First-principles data

* amorphous 80HfO₂·17.4TiO₂·2.6Al₂O₃: r²SCAN (remark: a learned potential made the glass) static relative permittivity εr 21.0
* amorphous Si27Ta27Zr24La22 oxide: r²SCAN (remark: a learned potential made the glass) static relative permittivity εr 15.3
* amorphous 68.4TiO₂·31.6Ta₂O₅: r²SCAN (remark: a learned potential made the glass) static relative permittivity εr 22.3
* amorphous Zn50Al28Mg22 oxide: r²SCAN (remark: a learned potential made the glass) static relative permittivity εr 10.4
* amorphous 65.5In₂O₃·11.5Al₂O₃·23HfO₂: r²SCAN (remark: a learned potential made the glass) static relative permittivity εr 15.0
* amorphous 70.1HfO₂·29.9Y₂O₃: r²SCAN (remark: a learned potential made the glass) static relative permittivity εr 19.3
* amorphous 78ZnO·18.9Al₂O₃·3In₂O₃: r²SCAN (remark: a learned potential made the glass) static relative permittivity εr 10.7
* amorphous Si83La17 oxynitride with 47% N: r²SCAN (remark: a learned potential made the glass) static relative permittivity εr 9.80
* amorphous Hf61La31Zr8 oxide: r²SCAN (remark: a learned potential made the glass) static relative permittivity εr 22.0
* amorphous 89.5ZrO₂·10.5Y₂O₃: r²SCAN (remark: a learned potential made the glass) static relative permittivity εr 22.9
* amorphous 24.2Al₂O₃·46TiO₂·29.8HfO₂: r²SCAN (remark: a learned potential made the glass) static relative permittivity εr 16.8
* a-Si₁₀As₃₂Te₅₈: r²SCAN (remark: a learned potential made the glass) static relative permittivity εr 19.6